Simulation summary

Task: estimate the harmonic transition-state theory on RPBE//rev-vdW-DF2 result for the reaction Al(CH3)3* + RhF6* → Al(CH3)3F* + RhF5* on Rh(111) (remark: a lower minimum lies just before the saddle; only an estimate, as no saddle converged; further bonds break past the saddle).
Answer: log10 of the forward rate constant in site⁻¹ s⁻¹ at 200 °C and unit coverages 10.3, log10 of the forward rate constant in site⁻¹ s⁻¹ at 300 °C and unit coverages 10.8 and log10 of the forward rate constant in site⁻¹ s⁻¹ at 400 °C and unit coverages 11.1

Task: estimate the B3LYP-D4/C-PCM result for the aqueous cleavage of the Ge-Sn bond of GeH3-SnH3 (a cluster model of GeSn) by HF (3 further explicit waters, etchant at 1 mol/L, direct path with no adduct) (remark: this method missed its lab check).
Answer: Gibbs free energy at 25 °C of the upper point relative to the lower point (points taken from the ωB97M-V barrier) 144.5 kJ mol⁻¹

Task: estimate the RPBE result for oxygen vacancy near the a-SiO2/a-InGaZnO4 interface (model 2) (3.4 Å into the amorphous InGaZnO4 from interface 2, total charge 0, reaction: the O vacancy + H2 → 2 H on its cations) (remark: one path at one site in one model; not checked against measurements).
Answer: energy barrier from the initial state to the transition state 0.87 eV, backward barrier 0.69 eV and reaction energy 0.17 eV

Task: estimate the ωB97M-V//ωB97X-D3(BJ) result for the gas-phase dissociation HfCl3(SMe) → HfCl2(SMe) + Cl (remark: not checked against measurements).
Answer: bond cleavage energy at 0 K 5.33 eV

Task: estimate the B3LYP-D4/C-PCM result for the first transition state in the aqueous cleavage of the Si-N bond of Si(NHSiH3)3-NH2 (a cluster model of silicon nitride) by HF with acetic acid (3 further explicit waters, etchant at 1 mol/L, its parts already together, associative path; at this point: Si-F forms).
Answer: r(Si–N_leaving) 1.845 Å, imaginary frequency magnitude 119 cm-1, length of the forming Si–F bond 2.203 Å and angle θ between the incipient bond and the bond to the leaving group (LG) 78 degrees

Q: What does r2SCAN give for the symmetric Σ9 [1-10] tilt grain boundary with (114) boundary plane in fcc Ir (remark: a lower structure may exist)?
A: The r_void,max (void center to nearest nucleus) is 2.07 Å.

Task: estimate the PBE0-D3(BJ)//ωB97X-D3(BJ) result for the gas-phase dissociative electron attachment e⁻ + Te(SiMe3)Cl → TeCl + SiMe3⁻ (remark: not checked against measurements).
Answer: 0 K thermochemical limit for the reaction 2.12 eV

Q: What does HSE06//r²SCAN+rVV10 give for rearranged bare monoclinic HfO2(001) after adsorption of 8.5 HBr/nm² (1.05 nm² surface cell) (remark: a rebuilt layer, which a real surface needn't reach)?
A: The ΔV_vac relative to the unmodified surface, referenced to the bulk-like potential in the slab interior is 0.71 eV.

Task: estimate the r²SCAN on r²SCAN+rVV10 geometries result for the adsorbed product of the step O-H* + MoO2Cl2 → O-MoO2Cl* + HCl on ZnO(0001) (wurtzite, hydroxylated, 5.6 bridging OH/nm²) (coverage = 0.92/nm2) (remark: the slab has an unscreened polarization field; the product may have lower forms).
Answer: adsorbate-induced vacuum level shift relative to the adsorbate-free surface 1.88 eV

Q: What does r²SCAN + Boltzmann transport with a constant mean free path give for orthorhombic TiPdSi (titanium palladium silicide) (Pnma, no. 62) (r2SCAN-relaxed structure, b < a < c) (remark: not checked against measurements)?
A: The Δρ_⊥/ρ_0 (orbital, averaged over three axes, Bλ = 100 T·nm) is 4.4 %, the Δρ_⊥/ρ_0 (orbital, averaged over three axes, Bλ = 1000 T·nm) is 170 %, the three-axis-averaged longitudinal orbital magnetoresistance at Bλ = 100 T·nm is 0.81 % and the three-axis-averaged longitudinal orbital magnetoresistance at Bλ = 1000 T·nm is 16 %.

Task: estimate the RPBE//rev-vdW-DF2 result for C2H2(a) → CHC(a) + H(a) on the Si-terminated (112) face of the tetragonal polymorph of WSi2 (remark: not checked against measurements).
Answer: reaction energy relative to isolated adsorbed species, without coadsorbate interactions -0.39 eV

Task: estimate the r2SCAN result for an O vacancy near the interface of amorphous HfO2 on amorphous In3GaZn2O8 (5.5 Å into the amorphous In3GaZn2O8 from interface 2, at a site bonded to 1 Ga + 1 In + 1 Zn, Fermi level at the VBM of amorphous In3GaZn2O8, against O2 molecules) (remark: one site in one model; not checked against measurements).
Answer: E^f (q = +1) 2.18 eV and E^f (q = 0) 3.60 eV